crystal  case  method  remark  result
gas-phase reaction SiMe2Cl2 + NH3 → SiMeCl2(NH2) + CH4  -  CCSD(T)//PBE0-D3(BJ)  -  reaction enthalpy at 298 K -59.3 kJ/mol
gas-phase reaction CH2CCH2 → CH2CCH + H  -  r2SCAN+rVV10//PBE0-D3(BJ)  -  reaction enthalpy at 298 K 363.4 kJ/mol
gas-phase reaction MoOF4 + SiH3NHSiH3 → MoO(N(SiH3)2)F3 + HF  second reactant: a molecular model of an imide bridge; surface modeled: silicon nitride  CCSD(T)//ωB97X-D3(BJ)  not checked against measurements  enthalpy of reaction at 298 K 15.1 kJ/mol
gas-phase reaction Si(OCH3)3(CH2CH2CH3) + cyclo[CH2SiH2CH2SiH2] → Si(OCH3)2(CH2CH2CH3)(CH2SiH2CH2SiH2OCH3)  second reactant: a molecular model of a carbosilane ring of two Si; surface modeled: a low-k organosilicate  r2SCAN-D4//ωB97X-D3(BJ)  not checked against measurements  enthalpy of reaction at 298 K -84.9 kJ/mol
gas-phase reaction PH2Et → PH + C2H6  -  r2SCAN-D4//PBE0-D3(BJ)  not checked against measurements  reaction enthalpy at 298 K 185.1 kJ/mol
the gas-phase reaction Al(N(CH3)2)2(Me-amd) → Al(N(CH3)2)(Me-amd) + N(CH3)2  Me-amd: N,N'-dimethylacetamidinate  CCSD(T)//PBE0-D3(BJ)  not checked against measurements  reaction enthalpy at 298 K 395.6 kJ/mol
gas-phase conversion of GeH4 to GeH3SiH3 via silylation by SiH4 with release of H2  -  PW6B95-D3(BJ)//ωB97X-D3(BJ)  not checked against measurements  enthalpy of reaction at 298 K -2.6 kJ/mol
homogeneous gas reaction MoOCl4 + SiH2Cl2 → Mo(SiH2ClO)Cl5 (addition route)  -  CCSD(T)//ωB97X-D3(BJ)  not checked against measurements  enthalpy of reaction at 298 K 64.9 kJ/mol
gas-phase reaction Cl2 → 2 Cl  -  rev-vdW-DF2//PBE0-D3(BJ)  not checked against measurements  reaction enthalpy at 298 K 265.1 kJ/mol
gas-phase reaction Y(NEt2)3 → Y(NHEt)(NEt2)2 + C2H4  -  CCSD(T)//PBE0-D3(BJ)  not checked against measurements  reaction enthalpy at 298 K 82.6 kJ/mol
gas-phase reaction Li(hfac) + H2O → Li(OH) + Hhfac  hfac: hexafluoroacetylacetonato  CCSD(T)//PBE0-D3(BJ)  not checked against measurements  reaction enthalpy at 298 K 179.5 kJ/mol
the gas-phase reaction cyclo[C(CH3)CH2CH2CH2CH2CH] → cyclo[C(CH3)CCHCH2CH2CH2] + H2  -  rev-vdW-DF2//PBE0-D3(BJ)  not checked against measurements  reaction enthalpy at 298 K 263.2 kJ/mol
the gas-phase reaction GaH2(NiPr2) → GaH + HNiPr2  -  CCSD(T)//PBE0-D3(BJ)  not checked against measurements  reaction enthalpy at 298 K 108.7 kJ/mol
gas-phase reaction SiCl2(CH3)2 → C2H6 + SiCl2  -  rev-vdW-DF2//PBE0-D3(BJ)  not checked against measurements  reaction enthalpy at 298 K 189.2 kJ/mol
gas-phase reaction Sb(NEt2)3 → SbH(NEt2)2 + EtN=CHMe  -  PBE0-D3(BJ)  not checked against measurements  reaction enthalpy at 298 K 93.7 kJ/mol; reaction entropy at 298 K and 1 bar 203 J/(mol K)
gas-phase abstraction Cu(iPr-amd) + OH → Cu(CH3CH(CH2)NC(CH3)NCH(CH3)CH3) + H2O  iPr-amd: N,N'-diisopropylacetamidinate  ωB97M-V//ωB97X-D3(BJ)  this method missed its lab check on transition metals' reaction enthalpies  enthalpy of reaction at 298 K -91.8 kJ/mol; ΔG_r at 1 bar and 100 °C -89.9 kJ/mol; ΔG_r at 1 bar and 200 °C -89.5 kJ/mol; ΔG_r at 1 bar and 300 °C -89.2 kJ/mol; ΔG_r at 1 bar and 400 °C -89.0 kJ/mol